DFT results

We ran MS2 on tetragonal V2SiSb3 (No. 115) and found that its DOS within ~0.2 eV of EF is 0.433 states/eV per atom.
We ran vdW-DF-C09 on cubic Hf-Cu-Au compound HfCu4Au (No. 216) and found that its average volume per atom is 13.4 Å^3/atom.
When TaNbAsP (Cm) is calculated with PET-MAD-S 1.6 (machine-learned potential), the average volume per atom is 16.7 Å^3/atom.
We ran HSE on trigonal titanium tantalum niobium carbide TiTaNbC3 (No. 164) and found that its DOS within ~0.4 eV of EF is 0.250 states/eV per atom, its isotropic shear modulus μ (Hill approximation) is 236.0 GPa, its polycrystalline Young's modulus (Hill) is 567.4 GPa, its C11 is 628.1 GPa, its C12 is 151.8 GPa and its C13 is 176.5 GPa.
When CuPSe (Pmn21) is calculated with r²SCAN, the average volume per atom is 17.7 Å^3/atom.
When L12 Co3Pt is calculated with EAM (force field) (remark: without LO-TO splitting), the highest Γ-point phonon frequency is 278 cm⁻¹.
We ran Hartree-Fock on orthorhombic strontium magnesium bismuth antimonide Sr2Mg4Bi3Sb (No. 38) and found that its maximum phonon frequency at Γ (simulation cell) is 299.8 cm⁻¹ and its energy relative to the composition-weighted average of SrMg2Bi2 and SrMg2Sb2 in their I4/mmm forms is 0.907 meV per atom.
We ran optB86b-vdW on orthorhombic molybdenum aluminum gallium antimonide Mo3AlGa2Sb3 (No. 42) and found that its DOS within ~0.2 eV of EF is 0.156 states/eV per atom.